HSEsol run on (110) MnRhTe surface (F-43m, no. 216), film thickness 4.3 Å (remark: doubtful: it includes the strain energy of another functional's geometry) finished: surface formation energy = 1.1 J m⁻²
GGA-PBEsol run on (010) CaAgSb surface (Pnma, no. 62), film thickness 9.1 Å finished: surface formation energy = 0.8 J m⁻²
HISS run on ZrCu3 (P63/mmc), (0001) surface, 8.4 Å film (remark: doubtful: it includes the strain energy of another functional's geometry) finished: surface formation energy = 1.8 J m⁻²
GGA-PBEsol run on (010) Sc6Zn5Sn surface (Cmmm, no. 65), film thickness 21.3 Å finished: surface formation energy = 1.5 J m⁻²
GGA-PBEsol run on CsHIF7 (P-1), (010) surface, 15.5 Å film finished: surface formation energy = 0.1 J m⁻²
r²SCAN run on LaCuIrGe2 (I-4m2), (100) surface, 4.2 Å film finished: surface formation energy = 1.1 J m⁻²
r²SCAN run on Ca2CdAsBi (Cmc21), (100) surface, 4.5 Å film finished: surface formation energy = 0.7 J m⁻²
PET-MAD-S 1.6 (machine-learned potential) run on (100) rutile magnesium fluoride surface (P42/mnm, no. 136), film thickness 13.9 Å finished: surface formation energy = 0.9 J m⁻²
LDA run on (101) YRh2Zn2 surface (P4/mbm, no. 127), film thickness 11.2 Å (remark: doubtful: it includes the strain energy of another functional's geometry) finished: surface formation energy = 1.7 J m⁻²
MACE-MPA-0 (machine-learned potential) run on Ca2Ni (Cmcm), (001) surface, 9.9 Å film finished: surface formation energy = 0.6 J m⁻²
HSE12s run on (101) CaFe2Si2 surface (I4/mmm, no. 139), film thickness 7.2 Å (remark: doubtful: it includes the strain energy of another functional's geometry) finished: surface formation energy = 1.5 J m⁻²
PBEsol+D3(BJ) run on (001) BaAu2SiSe4 surface (I222, no. 23), film thickness 12.4 Å (remark: doubtful: it includes the strain energy of another functional's geometry) finished: surface formation energy = 0.6 J m⁻²
GGA-PBEsol run on (100) Ca2Pd2Ga surface (C2/c, no. 15), film thickness 19.1 Å finished: surface formation energy = 1.0 J m⁻²
HSE run on (001) Y2NiAl4Si2 surface (I4/mmm, no. 139), film thickness 9.5 Å (remark: doubtful: it includes the strain energy of another functional's geometry) finished: surface formation energy = 1.3 J m⁻²
r2SCAN+rVV10 run on (001) Ti5MnPt6 surface (Immm, no. 71), film thickness 11.8 Å (remark: doubtful: it includes the strain energy of another functional's geometry) finished: surface formation energy = 2.6 J m⁻²
WC run on (010) Co5NiGa6 surface (Cmmm, no. 65), film thickness 12.0 Å (remark: doubtful: it includes the strain energy of another functional's geometry) finished: surface formation energy = 1.6 J m⁻²